Calculated properties

Calculations on bct Sn (#139) with DFT (LDA) yield a density of states within about 0.2 eV of the Fermi energy of 0.530 states/eV per atom and an average electron speed at the Fermi level of 15.33 10⁵ m/s.
Calculations on the platinum tin sulfide PtSnS (#198) with DFT (PBEsol) yield an average electron effective mass of 1.77 m_0.
Calculations on Cd4SSeTe2 (#6) (uniaxial [010] strain of +0.5%) with Stillinger-Weber (force field) yield a ΔE vs. the undeformed cell of 0.147 meV/atom and an applied uniaxial stress (σ > 0 for tension) of 0.329 GPa.
With SevenNet-l3i5 (machine-learned potential), we obtain for the sodium tantalum niobium oxide Na2TaNbO6 (#25) an atomic volume of 12.9 Å³ per atom.
With PBEsol+D3(BJ), we obtain for AsAlO3 (#160) (pressure: 1.5 GPa) an atomic volume of 10.8 Å³ per atom.
Calculations on the palladium molybdenum sulfide PdMoS4 (#74) with PET-MAD-S 1.6 (machine-learned potential) yield a lowest zone-center optical phonon frequency (negative if imaginary) of -200.4 cm⁻¹.
Calculations on Cd2HgZnSe4 (Cm) (+2% biaxial strain in the (001) plane) with Stillinger-Weber (force field) yield a ΔE vs. the undeformed cell of 6.243 meV/atom and an avg. in-plane stress (+ = tension) of 1.876 GPa.
With DFT (r2SCAN), we obtain for Al2NP (#156) (under biaxial strain of +2% in the (0001) plane, other dimensions fixed) a ΔE vs. the undeformed cell of 9.974 meV/atom and an avg. in-plane stress (+ = tension) of 5.251 GPa.